DFT results

With PBEsol ΔSCF on r2SCAN+rVV10 geometries, we obtain for a surface Ge atom (bonded to 3 Ge, and to O of the adsorbate; 0.6 Å below the adsorbate-free surface's top heavy atom) beside intact adsorbed acetone on bare Ge(100) in the p(2×2) buckled-dimer reconstruction (at a coverage of 0.78/nm²) (remark: a 3p hole stands in for the 3d one) a Ge 3d5/2 binding energy (referenced to the vacuum level of the adsorbate-free surface, calibrated to one measured line) of 33.92 eV and a Ge 3d5/2 binding energy shift relative to the substrate peak of 0.09 eV.